First-principles data

aqueous acid attack by H₃O⁺ on cluster-modeled InN (In(OH)F(H₂O)-NHIn(OH)₂(H₂O)) with hydrolytic In-N bond rupture, 3 more waters included explicitly, 1 mol dm⁻³ etchant, proceeds by hydrolysis by ωB97M-V/SMD//B3LYP-D4 (remark: this method missed its lab check; the change with temperature is unreliable; the metal has fewer neighbors than in many solids, so may react far more easily than its film; the metal may hold too few waters; ωB97M-V's barriers on metals are below measured ones; forms with a further bridge, which can be much lower, were left out) → free energy of activation ΔG_act (80 °C, max. rise from reactants or any prior minimum) 76.4 kJ/mol, log10 k (Eyring, per bond, k in s⁻¹, 80 °C, 1 M etchant) 1.6, free energy of activation ΔG_act (160 °C, max. rise from reactants or any prior minimum) 77.6 kJ/mol, log10 k (Eyring, per bond, k in s⁻¹, 160 °C, 1 M etchant) 3.6
P21/c monoclinic phase of Hf₀.₅Zr₀.₅O₂ with Mg dopants at 9.38% of cation sites and charge-neutralizing O vacancies at 4.69% of sites, zero stress, one Zr₁₅Hf₁₄Mg₃O₆₁ special quasirandom structure (SQS) by r2SCAN+rVV10 → average effective coordination number of Mg 5.7, average length of bonds to Mg 2.111 Å, average effective coordination number of Hf 6.5, average length of bonds to Hf 2.112 Å, average effective coordination number of Zr 6.5, average length of bonds to Zr 2.134 Å
wurtzite GaN (space group P63mc), B on Ga's site next to a vacancy of Ga, charge -1, spin 1, about C1 symmetry, nucleus: Ga with 4 N at 1.92 to 1.95 Å, 3.98 Å from the atom with the most spin by DD-PBE0 on HSE06 geometries → N↑ − N↓ in the atom's Voronoi cell -0.002 electrons
monoclinic gallium(III) oxide, Mnᵢ by r2SCAN with HSE06 band edges (remark: a lower state may be missing; an unsure finite-size correction; such peaks were too low in GaN) → emission peak energy for radiative electron capture in charge state +4 1.02 eV
an interstitial H2 molecule in amorphous In-Ga-Zn oxide (In:Ga:Zn = 4:2:3) by DFT (r2SCAN) (remark: a learned potential made the glass; not checked against measurements) → SD of min. single-hop barrier over void-adjacent sites (H₂ → metal-bound H + OH, charge 0) 0.12 eV, std. dev. among sites neighboring voids of the lowest single-hop Ea for H₂ migration (charge 0) 0.70 eV
dissociation of adsorbed CH₃CH₂CHC into adsorbed CH₃CHCHC and H on the Co/Si-terminated CoSi(100) surface by harmonic transition-state theory on rev-vdW-DF2 (remark: this method missed its lab check on barriers) → log10(kf/s⁻¹) at 200 °C 8.1, log10(kf/s⁻¹) at 300 °C 8.9, log10(kf/s⁻¹) at 400 °C 9.4, log10 of the backward rate constant in site⁻¹ s⁻¹ at 300 °C and unit coverages 9.2
Ru(0001)/β-Si₃N₄(0001) CSL heterointerface containing N, most favourable interstitial site, a single solute atom per 1.58 nm², 25:3 in-plane cell ratio, misoriented by 30°, Si₃N₄ strained 2.6%/2.6% by DFT (r2SCAN) (remark: not checked against measurements; an idealized interface, with no sites tried inside the Si3N4) → solute segregation energy, referenced to an interstitial site in bulk Ru (negative values favour segregation) -2.43 eV
gaseous SrF⁻, singlet, anion of: strontium monofluoride by ωB97X-D3(BJ) → Sr partial atomic charge (Hirshfeld) -0.46 e, F partial atomic charge (Hirshfeld) -0.54 e
unsupported 8-cation-layer HfO₂ (101) slab cleaved from the monoclinic P21/c phase, H₂O coverage of 2 per 41 Å² on each side by r2SCAN on r2SCAN+rVV10 geometries (remark: not checked against measurements; sensitive to the arrangement of H) → absolute difference in E_vac between the top and bottom surfaces 0.01 eV
low-density amorphous InGaZnO₄ (4.75 g/cm³), O atom (bonded to 1 In, 1 Ga and 2 Zn at 1.89 to 2.41 Å), pristine structure from quench run 6 by DFT (r2SCAN) (remark: such values missed their lab check; a learned potential made the glass) → electric quadrupole coupling constant C_Q of the O-17 nucleus -2.87 MHz, quadrupolar asymmetry parameter ηQ 0.32
*CF₃CHO → *CF₃CO + *H over Ir(111) by rev-vdW-DF2 (remark: this method missed its lab check; the saddle is mainly another motion than the bond's breaking) → forward barrier Ea,fwd, referenced to the adsorbed reactant 0.18 eV, transition-state energy relative to the gas-phase reactant -0.95 eV
zinc-blende gallium arsenide, Sb_Ga by DD-RSH-CAM → photoluminescence linewidth at 300 K for recombination of a valence-band hole with the defect in charge state +1 0.29 eV
Al impurity at a Σ19 [11̄0](331) symmetric tilt GB in fcc Cu, 1 solute atom per 1.11 nm² by DFT (PBEsol) (remark: only its sign in r2SCAN was checked against measurements) → Rice-Wang change in work of separation per solute atom, solute at its most stable site on either fracture surface (negative if embrittling) -0.05 eV
amorphous Al2O3 with 7.2 OH per nm², tris(dimethylamino)(methyl)silane adsorbed, 1.11 nm² cell by transition-state theory on ωB97M-V//r2SCAN+rVV10 (remark: not checked against measurements; one patch of a glass that a learned potential made; the slab has a lower form) → Ea(molecular desorption, 250 °C) in the Arrhenius rate law 1.15 eV, common logarithm of k_des in s⁻¹ for the molecularly adsorbed species leaving intact at 150 °C 7.8, common logarithm of k_des in s⁻¹ for the molecularly adsorbed species leaving intact at 250 °C 10.4, common logarithm of k_des in s⁻¹ for the molecularly adsorbed species leaving intact at 350 °C 12.2
α-quartz SiO2 (space group P3221), P on Si's site next to interstitial H, charge +1, spin 1/2, about C1 symmetry, nucleus: P with 3 O at 1.51 to 1.55 Å, part of the defect and with the most spin by PBEsol on HSE06 geometries (remark: this charge is never the stable one; the isotropic part lacks core polarization; in a test radical the isotropic part was over 25% off the all-electron value) → isotropic hfcc a(³¹P) 2496 MHz, dipolar ³¹P hyperfine coupling T (A∥ = A_iso + 2T) 167 MHz
H_i in a-Ga-Zn-O (Ga:Zn = 1:2), model 4 (156 atoms/cell) by HSE06 + transition-state theory with r2SCAN prefactors (remark: a learned potential made the glass; the activation energy is too high, to judge by measurements) → log10 of the effective defect diffusivity in cm²/s at 100 °C, Fermi level at the conduction band minimum, including trapping at charge -1 -18.9, log10 of the effective defect diffusivity in cm²/s at 200 °C, Fermi level at the conduction band minimum, including trapping at charge -1 -15.2, log10 of the effective defect diffusivity in cm²/s at 300 °C, Fermi level at the conduction band minimum, including trapping at charge -1 -12.8, log10 of the effective defect diffusivity in cm²/s at 400 °C, Fermi level at the conduction band minimum, including trapping at charge -1 -11.1
*CH₃NC(CH₃)O → *CH₃C(O)NCH₂ + *H over Ru(0001) by optB88-vdW//rev-vdW-DF2 (remark: not checked against measurements) → reaction energy relative to isolated adsorbed species, without coadsorbate interactions -0.24 eV
bare Mo(110), N atom (bonded to 2 C and Hf, and to Mo of the surface; one of 3 alike) of intact adsorbed HfCp(NMe2)3, coverage 0.89 per nm² by PBEsol ΔSCF on r2SCAN+rVV10 geometries (remark: not checked against measurements) → N 1s core-level shift relative to N bonded to 2 C and Hf in gas-phase HfCp(NMe2)3, with the work function of the adsorbate-free surface added 0.60 eV
pristine (010) facet of Pnma NiSi (smallest lattice constant b), intact adsorbed SiH3(NiPr2), areal coverage of 0.89 per square nanometer by r2SCAN on r2SCAN+rVV10 geometries (remark: the thin slab distorts; the surface is metastable, as it has a lower form) → electron work function (EWF) with adsorbate 3.44 eV
Mg-doped orthorhombic Pbcn HfO₂ with 3.12% of cation sites doped and charge-compensating O vacancies on 1.56% of O sites, epitaxially strained to the (001) plane of the polar phase at -2% biaxial strain, in its own lowest-energy orientation, single Hf₃₁MgO₆₃ SQS by DFT (PBEsol) (remark: not checked against measurements) → theoretical energy gap (counting any defect levels) 4.00 eV
single gas-phase pair of neutral Ar and Zr atoms, ΔE = E_pair − ΣE_atom, lowest electronic state identified by scalar-relativistic MP2 (remark: not checked against measurements) → E_int at R = 0.8 Å 312.2 eV, E_int at R = 0.9 Å 202.7 eV, E_int at R = 1 Å 132.0 eV, E_int at R = 1.1 Å 89.77 eV, E_int at R = 1.2 Å 61.27 eV, E_int at R = 1.3 Å 41.78 eV
dissociation of adsorbed C₂H₆ into 2 adsorbed CH₃ on the Al/Ir-terminated IrAl(110) surface by harmonic transition-state theory on RPBE//rev-vdW-DF2 → log10 of the backward rate constant in site⁻¹ s⁻¹ at 300 °C and unit coverages -10.9, reactive sticking coefficient at 300 °C (log10) -31.3
gaseous InMe(NH3)⁻, doublet, in loosely held pieces, anion of: ammine(methyl)indium by ωB97X-D3(BJ) (remark: the ion is at best metastable) → In partial atomic charge (Hirshfeld) -0.54 e, Hirshfeld atomic spin population of indium 0.89
dangling bond on a silicon atom with two Si and one O nearest neighbors, in the vicinity of the interface of the Si(001)/SiO₂/HfO₂ stack, 0.6 Å into the Si from interface 1, the upper (001) face of Si against SiO2, total charge 0, reaction: Si-H + HF → Si-F + H2 by DFT (r2SCAN) (remark: one path at one site in one model; not checked against measurements) → E(initial) w.r.t. isolated passivated site (q = 0) + gas-phase HF 0.44 eV, E(TS) w.r.t. isolated passivated site (q = 0) + gas-phase HF 1.19 eV, energy of the reaction end point, taking the isolated charge-neutral passivated site plus HF(g) as zero -1.51 eV, ΔE of reaction, isolated reactants to isolated products -1.25 eV
missing silicon atom on the C49 HfSi₂(001) surface terminated by a mixed hafnium–silicon layer, without surface reconstruction by RPBE + transition-state theory with r2SCAN vibrations (remark: the same calculation in r2SCAN missed its lab check on pure metals' adatoms; this ideal face wouldn't be stable in equilibrium) → log10 of the defect diffusivity perpendicular to [100] in cm²/s at 300 °C -18.3, log10 surface mass diffusivity δD [cm³/s], stoichiometric crystal, across [100], 100 °C -48.1, log10 surface mass diffusivity δD [cm³/s], stoichiometric crystal, across [100], 300 °C -34.4, log10 surface mass diffusivity δD [cm³/s], stoichiometric crystal, across [100], 400 °C -30.6
a free-standing (111) film of 6 cation layers cut from polar orthorhombic (Pca21) Hf0.5Zr0.5O2, polar axis c, Hf and Zr in alternate planes, bare by r2SCAN+rVV10 (remark: not checked against measurements) → mean cation q_Bader (cation layer 1 from the +P face) 2.64 e, mean cation q_Bader (cation layer 2 from the +P face) 2.67 e, mean cation q_Bader (cation layer 3 from the +P face) 2.67 e, mean cation q_Bader (cation layer 4 from the +P face) 2.67 e, mean cation q_Bader (cation layer 5 from the +P face) 2.68 e, mean cation q_Bader (cation layer 6 from the +P face) 2.64 e
cubic niobium (Nb) (space group Im3̄m), interstitial F (Fᵢ) diffusion, path: the lowest for long-range travel by DFT (PBEsol) (remark: this method makes the host too soft in shear; an unconfirmed saddle; this method missed its lab check) → biaxial strain sensitivity of the activation energy for migration, (110) plane, tension positive, signed minimum over orientations -19 meV/%, strain derivative of the migration barrier for biaxial strain in the (110) plane (tensile positive), maximum over orientations 10 meV/%, minimum strain derivative of the migration barrier over orientations, uniaxial stress along [100] (tensile strain positive) -16 meV/%, maximum strain derivative of the migration barrier over orientations, uniaxial stress along [100] (tensile strain positive) 14 meV/%
Si(111) with one H bonded to every outermost Si atom, etch step (*Si)SiF3 + H2O(g) → *SiH + SiF3(OH)(g) (H2O breaking the last Si-Si back bond; once the site has reacted with 2 HF), 1.15 nm² supercell by ωB97M-V//r2SCAN+rVV10 with a CCSD(T) cluster correction (remark: not checked against measurements) → initial-state adsorption energy E_ads (negative values indicate binding) -0.21 eV, energy of the separated products relative to the separated reactants -1.41 eV, reaction energy from the separated reactants to the adsorbed products, before desorption -1.79 eV, energy change on desorption of the gaseous product 0.37 eV
NH₃ on Ni-terminated δ-Ni₂Si(100), indexed with b < a < c by RPBE//rev-vdW-DF2 (remark: the same calculation in rev-vdW-DF2 missed its lab check) → adsorption energy E_ads (negative = bound) -0.83 eV
InP (space group P63mc), I2 stacking fault on (0001) by DFT (r2SCAN) → expansion normal to the fault plane -0.018 Å, electron potential-energy step across the fault, towards the cation face -0.032 eV
initially bare rutile SnO2(110), after replacing 2.3 O per nm² by 2 Cl each, reaction O(surface) + Cl2(g) → 2 Cl(surface) + 1/2 O2(g), 1.29 nm² cell by r2SCAN+rVV10 (remark: not checked against measurements; sensitive to the slab's thickness) → average ΔE of reaction over the coverage range from zero to the present coverage -1.72 eV
a-In-Zn-O (cation ratio In:Zn = 1:1), O atom (bonded to 4 Zn; 3.68 Å from the defect) at interstitial H (charge +1; as a hydroxyl; nearest metals Zn at 2.4 Å, In at 2.5 Å, Zn at 2.6 Å, In at 2.7 Å and Zn at 2.7 Å) by LAK on r2SCAN geometries (remark: such values missed their lab check; a learned potential made the glass; includes a lasting rearrangement of the glass) → electric quadrupole coupling constant C_Q of the O-17 nucleus 2.38 MHz